Simulation summary

According to GGA-PBE, monoclinic GeSi$_{2}$O$_{6}$ in C2, #5 (-1.2% [100] uniaxial strain) has a volume of 13.5 Å³/atom.
According to LDA, trigonal Zn$_{4}$Ta$_{2}$O$_{9}$ in P-3c1, #165 (+3% (10-10) biaxial strain, out-of-plane dimension fixed) has a calculated smallest direct gap of 2.957 eV.
At the HSE06@PBE level, cubic BaSrHfSnO$_{6}$ in F-43m, #216 shows a calculated band gap of 5.93 eV.
At the LDA level, tetragonal calcium copper oxychloride (Ca$_{2}$CuO$_{2}$Cl$_{2}$) in I4/mmm, #139 (+2% (001) biaxial strain, out-of-plane dimension fixed) shows a density of states within about 0.2 eV of the Fermi level of 0.133 states/eV per atom and an energy relative to the unstrained cell of 9.267 meV/atom.
According to GGA-PBEsol, orthorhombic ordered In$_{0.5}$Sc$_{0.5}$N in Pna2$_{1}$, #33 (-1.2% [100] uniaxial strain) has a lattice constant a of 6.041 Å, a lattice constant b of 7.082 Å, a lattice constant c of 5.507 Å, a density of 5.294 g/cm³, a mean distance to the nearest neighbour of 2.103 Å and a shortest distance from In to its first shell of neighbours of 2.156 Å.
According to GGA-PBEsol, orthorhombic WTi$_{3}$O$_{8}$ in C222, #21 (biaxial ε$_{∥}$ = +1.5%, (010) plane) has a calculated band gap of 0.00 eV.
At the revPBE level, rhombohedral Li$_{2}$MgSi$_{2}$O$_{6}$ in R-3, #148 (P = 12 GPa) shows a calculated smallest direct gap of 7.066 eV.
At the GGA-PBEsol level, HfTi2Ni2Si3 in Pm (+3% biaxial strain in the (001) plane, other dimensions held) shows a density of states within about 0.2 eV of the Fermi level of 1.034 states/eV per atom, an energy relative to the unstrained cell of 22.03 meV/atom and a mean in-plane stress, positive in tension of 7.979 GPa.